r²SCAN+rVV10 predicts that Hg3AsSe4Br (P63mc) has a G of 14.8 GPa, an E-modulus of 38.3 GPa, a Poisson's ratio ν of 0.29, a theoretical density of 7.22 g/cm3, a bulk modulus (K) of 26.6 GPa and a universal anisotropy factor AU of 1.1.